First-principles data

compound	system	functional	remark	shift of the electron Schottky barrier at the upper interface relative to the unmodified interface [eV]
short-circuited TiN(111)/Hf₀.₅Zr₀.₅O₂(001)/TiN(111) capacitor with a polar Pca2_1 film and Ti-terminated electrodes	8 cation planes thick, ordered alloy, rock-salt TiN strained to fit the film, abrupt single-domain model, polarization counted from cubic fluorite, with Mo in place of the metal of the electrode's first plane at its top interface, polarized away from the top interface	TASK on r²SCAN+rVV10 geometries	not checked against measurements; the film became distorted at an interface; the reference film became distorted at an interface	0.52
a shorted capacitor of wurtzite Al0.67Sc0.33N (0001) between Pt(111) electrodes	8 cation planes thick, ordered alloy with zigzag chains of the rarer cation, fcc Pt strained to fit the film, abrupt single-domain model, with Ru in place of the metal of the electrode's first plane at its top interface, polarized toward the top interface	RPBE on r²SCAN+rVV10 geometries	not checked against measurements	-0.35